With r2SCAN, we obtain for CaIrSn (space group P4/nmm) (+3% biaxial strain in the (001) plane, other dimensions held) a mean distance to the nearest neighbour of 2.851 Å, a shortest distance from Ir to its first shell of neighbours of 2.721 Å and a longest distance from Ir to its first shell of neighbours of 2.721 Å.

With PBEsol, we obtain for SrYCuS<sub>3</sub> (space group Cmcm) a volume of 20.9 Å³/atom.

Calculations on La<sub>3</sub>AuS<sub>6</sub> (space group P-1) (-3.6% biaxial strain in the (001) plane, other dimensions held) with PBEsol yield a lowest optical phonon at the zone centre (negative if imaginary) of 41.18 cm⁻¹.

With rVV10, we obtain for TiPt<sub>2</sub>S<sub>3</sub>Se<sub>3</sub> (space group Cm) (-2.25% biaxial strain in the (001) plane) an energy relative to the unstrained cell of 10.13 meV/atom and a mean in-plane stress, positive in tension of -3.469 GPa.